Within r2SCAN+rVV10 with HSE06 band edges, monolayer antimonene contacted by Cu (110) (remark: this method failed a lab check: a barrier's change between two contacts, against spectra) is found to have an n-type Schottky barrier of 0.632 eV and a p-type Schottky barrier of 0.838 eV.
RbErS2 (0001) contacted by PdTe2 (0001) was studied in r2SCAN+rVV10 with HSE06 band edges (remark: this method failed a lab check: a barrier's change between two metals on one substrate; 4f levels left out), where its n-type Schottky barrier equals 2.89 eV and its p-type Schottky barrier equals 0.27 eV.
the interface between Cu (111) and Si3N4 (0001) (α-silicon nitride type) was studied in r2SCAN+rVV10 with HSE06 band edges, where its n-type Schottky barrier equals 3.97 eV.
monolayer SnS on TiN(100) was studied in r2SCAN+rVV10 with HSE06 band edges (remark: this method failed a lab check: a barrier's change between two contacts, against spectra), where its n-type Schottky barrier equals 0.248 eV and its p-type Schottky barrier equals 1.89 eV.
Within DFT (r2SCAN), Si(111)/NiSi2(111) heterointerface of type B with Ga atoms occupying Si sites (1.95·10¹⁴ at./cm²) (remark: an idealized interface; this method failed its lab check) is found to have a Φ_Bn of 0.73 eV and a p-type Schottky barrier height of 0.05 eV.
Within r2SCAN with HSE06 band edges, AlN (10-10) contacted by CrB2 (remark: this method failed its lab check) is found to have an n-type Schottky barrier of 2.35 eV and a p-type Schottky barrier of 3.25 eV.
InGaSb2 (100) [zincblende (110)] contacted by Pt2Si (112) was studied in r2SCAN+rVV10 with HSE06 band edges (remark: this method failed a lab check: a barrier's change between two metals on one substrate), where its n-type Schottky barrier equals -0.18 eV and its p-type Schottky barrier equals 0.29 eV.
Au(001) contact on InP(001) with P replaced by As at the interface (1.43·10¹⁴ at./cm²) was studied in hybrid DFT (HSE06) (remark: an idealized interface; the same calculation in r2SCAN failed its lab check on Si and Ge), where its Φ_Bn equals 0.46 eV and its p-type Schottky barrier height equals 0.89 eV.
O-terminated diamond (111) contacted by ScIr2 was studied in r2SCAN with HSE06 band edges (remark: this method failed its lab check), where its n-type Schottky barrier equals 4.23 eV and its p-type Schottky barrier equals 1.06 eV.
NbFeSb (110) contacted by V2AlC (10-10) was studied in r2SCAN+rVV10 with HSE06 band edges (remark: this method failed a lab check: a barrier's change between two metals on one substrate), where its n-type Schottky barrier equals 0.69 eV and its p-type Schottky barrier equals 0.56 eV.
Within r2SCAN with hybrid band edges, amorphous PrYO3 on Ge (remark: a learned potential made the glass; this method failed its lab check; 4f levels left out) is found to have an electron tunneling barrier of 2.658 eV and a hole tunneling barrier of 2.106 eV.
Within r2SCAN+rVV10 with HSE06 band edges, the interface between Tl (0001) and TiO2 (110) (brookite type) is found to have an n-type Schottky barrier of 0.37 eV.